Computed values

| crystal | symmetry | system | functional | remark | result |
|---|---|---|---|---|---|
| gas-phase reaction [CaF2]2 → 2 CaF2 | - | - | a collision-limit estimate on ωB97M-V//PBE0-D3(BJ) | not checked against measurements | upper bound on log10(k∞/s⁻¹) at 200 °C -11.0; upper bound on log10(k∞/s⁻¹) at 300 °C -5.9; upper bound on log10(k∞/s⁻¹) at 400 °C -2.3 |
| an isolated pair of neutral Cr and Y atoms | - | lowest electronic state found, positive if the Y end is positive | scalar-relativistic r2SCAN | - | dipole moment at a separation of 2 Å 2.26 D; dipole moment at a separation of 2.2 Å 1.93 D |
| amorphous oxide of In and Ga in the atomic ratio 1:2 | - | Ga atom (bonded to 5 O; 3.41 Å from the defect) at an O vacancy holding two H (charge 0; as two H on metals; the missing O was bonded to 1 In and 2 Ga; nearest metals Ga at 1.9 Å, In at 2.4 Å, In at 3.1 Å, Ga at 3.3 Å and Ga at 3.4 Å) | r²SCAN | such values missed their lab check; a learned potential made the glass; includes a lasting rearrangement of the glass | gallium-71 quadrupolar coupling C_Q -14.6 MHz; η_Q 0.62 |
| (Mg, Ta)-codoped w-AlN with Mg on 25% and Ta on 12.5% of cation sites | - | (0001) film, +2% epitaxial strain, one Al₃₀Mg₁₂Ta₆N₄₈ SQS supercell | GGA-PBEsol | not checked against measurements | piezoelectrically stiffened longitudinal sound velocity along the c axis 7.20 km s⁻¹ |
| amorphous In-Ga-Zn oxide (In:Ga:Zn = 1:3:2) | - | O atom (bonded to 1 In, 1 Ga and 1 Zn; 2.96 Å from the defect) at an O vacancy (charge +2; the missing O was bonded to 2 In, 1 Ga and 1 Zn; nearest metals Ga at 2.1 Å, In at 2.3 Å, Zn at 2.5 Å, In at 2.7 Å and Ga at 3.6 Å) | r²SCAN | such values missed their lab check; a learned potential made the glass; includes a lasting rearrangement of the glass | C_Q (e²qQ/h) of ¹⁷O 4.24 MHz; η_Q 0.47 |
| 4H-SiC | P63mc | interstitial Ru, in the lowest form on its migration path | HSE | a rival form or path lies close; not checked against measurements | V_rel (q = +2, E_F = VBM) 10.9 Å^3; trace of the relaxation volume tensor for q = +2, E_F at the CBM 11.7 Å^3 |
| the aqueous cleavage of the Si-H bond of Si(SiH3)3-H (a cluster model of silicon) by HF | - | 3 further explicit waters, etchant at 1 mol/L, direct path with no adduct | DLPNO-CCSD(T)/CBS//B3LYP-D4 plus ωB97M-V/SMD solvation | this method missed its lab check | complexation free energy at 25 °C (reactant complex minus separated reactants) 34.6 kJ/mol; Gibbs free energy of activation for Si–F bond formation, Si–H bond cleavage and 4 H transfers at 25 °C relative to the separated reactants 124.8 kJ/mol; free energy of the product complex with respect to the isolated reactants at 25 °C -16.7 kJ/mol |
| hydrogenated amorphous silicon nitride (SiN:H) with 20% H (modelled as Si44N62H26) | - | reaction Si-H + H2S → Si-SH + H2 of one molecule with one Si-H bond, at one 1.48 Å bond picked as typical, with the attacked Si bonded to 2 H and 2 N, and the leaving H to 1 Si | r2SCAN+rVV10 | not checked against measurements; the glass is a bond-switching model; other bonds change too | relative energy ΔE of the reactant complex (free gas + empty glass = 0) 0.94 eV |
| gaseous Re(NMe2)⁺ | - | sextet, cation of: (dimethylamido)rhenium | ωB97X-D3(BJ) | a ground state's spin is unsure | ZPE 2.223 eV |
| SiCl₃CH₃ on Si-terminated C54-TiSi₂(111) | - | - | r2SCAN+rVV10//rev-vdW-DF2 | the same calculation in rev-vdW-DF2 missed its lab check on binding energies | harmonic Gibbs free energy of adsorption at 10 Pa and 200 °C 0.81 eV; harmonic Gibbs free energy of adsorption at 10 Pa and 300 °C 1.05 eV; harmonic Gibbs free energy of adsorption at 10 Pa and 400 °C 1.29 eV |
| bare W(110) slab | - | C atom (in C4H4; bonded to H and 2 C, and to W of the surface) of reacted thiophene (split into C4H4 (on W) and S (on W)), coverage 0.88 × 10¹⁴ cm⁻² | PBEsol ΔSCF on r2SCAN+rVV10 geometries | its lab check passed, but had no case like this; other products may be lower | C 1s XPS peak position on a Fermi-referenced binding-energy scale calibrated with one measured line 284.16 eV |
| InGaZnO₄ | P2/m, no. 10 | migration of the Co interstitial, with its cations ordered, path: the lowest for long-range travel along one line, charge +2 | HSE | not checked against measurements | migration barrier 0.29 eV |
| perovskite-phase SrTiO₃ | - | (110) film clamped to the lattice of SrVO3, space group Imm2, pseudocubic axes a ≤ b, single domain at 0 K and fixed strain | r2SCAN+rVV10 with PBEsol's Born charges and ε∞ | this method missed its lab check; a very soft mode makes the permittivity uncertain normal to the film; functionals disagree over twofold along one direction; functionals disagree on whether it's polar; the cell is polar, so this may be a frozen ferroelectric's response; omits the quantum motion that keeps real SrTiO3 non-polar | smallest principal component of the static permittivity tensor 115; median eigenvalue of the static permittivity tensor ε_s 463; largest principal component of the total (electronic + ionic) static dielectric tensor 1250 |
| rutile TiO₂ with 5.2 substitutions per nm² (2 Br for one O) on its originally clean (110) facet | - | surface unit cell of 1.15 nm² | RPBE//r2SCAN+rVV10 | a rebuilt layer, which a real surface needn't reach; sensitive to the slab's thickness | vacuum-level shift ΔE_vac from the unmodified surface, with the slab-interior potential as reference 0.90 eV |
| zinc-blende BP | F-43m | Ni on B's site | HSE | this method missed its lab check on levels | free-to-bound emission linewidth at 300 K (hole capture in charge state -1) 0.24 eV |
| an isolated pair of neutral Ga and Ru atoms | - | lowest electronic state found, head-on collision, by centre-of-mass energy | scalar-relativistic PBE0 | not checked against measurements | classical turning point at 1 eV 1.805 Å; classical turning point at 3 eV 1.714 Å; classical turning point at 10 eV 1.549 Å; classical turning point at 30 eV 1.340 Å; classical turning point at 100 eV 1.078 Å; classical turning point at 300 eV 0.840 Å |